Computed values

[r2SCAN meta-GGA] NiAl in Pm-3m, in tension along [210], other stresses relaxed (remark: past the first instability in r2SCAN): tensile stress (true) at 30% extension = 23.4 GPa, tensile stress (true) at 32.5% extension = 24.7 GPa, tensile stress (true) at 35% extension = 25.7 GPa, tensile stress (true) at 37.5% extension = 26.1 GPa, tensile stress (true) at 40% extension = 26.2 GPa, tensile stress (true) at 42.5% extension = 25.9 GPa
[GGA-PBEsol] cubic CuBe in Pm-3m, under uniaxial tension along [111], all other stress components relaxed: tensile stress (true) at 1% extension = 3.05 GPa, tensile stress (true) at 2.5% extension = 7.10 GPa, tensile stress (true) at 5% extension = 12.8 GPa, tensile stress (true) at 7.5% extension = 17.1 GPa, tensile stress (true) at 10% extension = 20.4 GPa
[GGA-PBEsol] tetragonal niobium trialuminide in I4/mmm, D022 lattice held at a constant hydrostatic pressure of 4 GPa and strained in tension along [100], other stresses relaxed, stress and strain counted from the state at pressure (remark: past the first instability in r2SCAN): tensile stress (true) at 15% extension = 23.6 GPa, tensile stress (true) at 15.6% extension = 22.9 GPa, tensile stress (true) at 16.2% extension = 21.7 GPa, tensile stress (true) at 17.5% extension = 2.86 GPa
[RPBE] ruthenium in P63/mmc, ordered alloy with Pb substituting for 1 of 16 Ru atoms, electrically neutral P-6m2 cell of Ru15Pb, tensile test along [0001], fully relaxed apart from the imposed strain: tensile stress (true) at 1% extension = 3.89 GPa, tensile stress (true) at 2.5% extension = 9.25 GPa, tensile stress (true) at 5% extension = 16.9 GPa, tensile stress (true) at 7.5% extension = 22.5 GPa, tensile stress (true) at 8.8% extension = 24.3 GPa, tensile stress (true) at 10% extension = 25.1 GPa